Computed values

ordered K0.5Li1.5O (space group P21/c, No. 14) by r²SCAN shifted to the HSE06 gap → absorption threshold for vertical transitions at α = 1 μm⁻¹ 4.84 eV, calculated absorption onset energy minus bandgap 0.06 eV, absorption threshold for vertical transitions at α = 10 μm⁻¹ 5.52 eV, direct-transition absorption coefficient α(589 nm) 0.00 per μm, maximum theoretical PV efficiency for a 0.5-micrometer-thick absorber (direct absorption only) 0.0 %
actinium copper plutonium oxide AcCuPuO6 (space group C2, No. 5) by r2SCAN meta-GGA → magnitude of the spin contribution to the copper magnetic moment in the presence of SOC 0.64 μ_B, magnitude of the spin contribution to the plutonium magnetic moment in the presence of SOC 1.06 μ_B
strontium zinc silicide Sr2Zn6Si3 (space group P-62m, No. 189) by r2SCAN meta-GGA → real permittivity ε′ at 633 nm 19, absorptive part ε2 of the complex permittivity for 633 nm light 18
Ta5Ge3C (space group P63/mcm, No. 193) by r2SCAN meta-GGA → average Ta Bader charge 1.12 e, average Ge Bader charge -1.24 e, average C Bader charge -1.86 e
calcium cobalt carbide CaCo2C2 (space group I4/mmm, No. 139) by r2SCAN meta-GGA → real permittivity ε′ at 633 nm 3.4, absorptive part ε2 of the complex permittivity for 633 nm light 20
TaPd6Cu intermetallic (space group P4/mmm, No. 123) by r2SCAN meta-GGA → average Ta Bader charge 1.68 e, average Pd Bader charge -0.32 e, average Cu Bader charge 0.24 e
SrPd2P (space group Pnma) by r2SCAN meta-GGA → DOS at the Fermi level 0.44 per eV per atom
La4Cu4O4SeS3 (space group P4mm, No. 99) by r2SCAN meta-GGA → O 2p orbital occupancy per atom 4.6, mean energy of the filled oxygen 2p states measured from the valence band edge -3.46 eV, Se 4p orbital occupancy per atom 4.8, mean energy of the filled selenium 4p states measured from the valence band edge -3.34 eV, S 3p orbital occupancy per atom 4.9, mean energy of the filled sulfur 3p states measured from the valence band edge -3.85 eV
titanium platinum gallium antimonide Ti2Pt2GaSb (space group I-42d, No. 122) by r2SCAN meta-GGA → in-plane (ab) electron effective mass 0.64 m0, me*[001] 1.8 m0
Sc2MgRh4In (space group P4/mmm) by r2SCAN meta-GGA → ε2^inter(0.5 eV) 63, ε2^inter(0.75 eV) 44, ε2^inter(1 eV) 39, ε2^inter(1.25 eV) 35, ε2^inter(1.5 eV) 26, ε2^inter(2 eV) 13
gadolinium bismuth oxide Gd3BiO7 (space group P-1, No. 2) by r2SCAN meta-GGA → average Bader volume of Gd 14.7 Å³, average Bader volume of Bi 12.9 Å³, average Bader volume of O 14.4 Å³
Ga (gallium) (space group Cmcm, No. 63) by r2SCAN meta-GGA → shear modulus 21.4 GPa, tensile modulus 57.7 GPa, ν 0.35, mass per unit volume 6.39 g/cm³, bulk modulus 61.7 GPa, universal anisotropy 2.9 [measured: Ga (Cmce): bulk modulus = 58 GPa (isothermal); Ga (orthorhombic, Cmce): density = 5.9 g/cm³ (293 K); Ga (phase not stated): Young's modulus = 92.6 GPa (90 K); Ga (pseudotetragonal, Cmce): shear modulus = 37.5 GPa (273 K), Poisson's ratio = 0.235 (273 K)]
aluminum germanide AlGe (space group Imm2, No. 44) by r2SCAN meta-GGA → C44 58.0 GPa, C55 45.9 GPa, C66 10.0 GPa
Fe4OF7 (space group Cm, No. 8) by r²SCAN+U → volume per atom 11.9 Å³ per atom
Bi2Cu2O2TeS (space group P4mm, No. 99) by r2SCAN meta-GGA → Vzz(Cu) 2.75 ×10²¹ V/m², η of the EFG at Cu 0.61, size of the Cu NMR quadrupolar coupling CQ 14.6 MHz, highest zero-field quadrupole resonance frequency of the Cu nuclei 7.75 MHz, Vzz(O) 1.55 ×10²¹ V/m², η of the EFG at O 0.31
nickel rhodium germanide Ni3RhGe2 (space group Pmc21, No. 26) by r2SCAN meta-GGA → reflectance (λ = 450 nm) 50 %, reflectance (λ = 550 nm) 53 %, reflectance (λ = 633 nm) 54 %, reflectance (λ = 650 nm) 53 %